Simulation summary

Task: estimate the DFT (r2SCAN) result for Sn on the Ge site adjacent to H in an interstitial position in zinc-blende SiGe (F-43m, No. 216) (an ordered alloy, charge -1, C3v symmetry, local vibrational mode: the 2nd highest of 4, a bend or wag of H across its bond to Si, 2-fold degenerate) (remark: the cell may be too small).
Answer: harmonic wavenumber 793 cm⁻¹, vibrational wavenumber in the harmonic approximation using a cell with 64 sites and a single k point 837 cm⁻¹ and harmonic vibrational frequency of the deuterated defect (H → D) 568 cm⁻¹

Task: estimate the r2SCAN+rVV10 result for wurtzite Al0.67Sc0.33N alloyed with Y at 16.7% of the cation sites ((0001) film at -3% biaxial strain, one quasi-random Al24Sc16Y8N48 cell).
Answer: mean in-plane Born effective charge of Al (plane normal to c) 2.67 e, average Born effective charge of Al along the c axis 2.69 e, mean in-plane Born effective charge of Sc (plane normal to c) 3.06 e, average Born effective charge of Sc along the c axis 3.24 e, mean in-plane Born effective charge of Y (plane normal to c) 3.27 e and average Born effective charge of Y along the c axis 3.35 e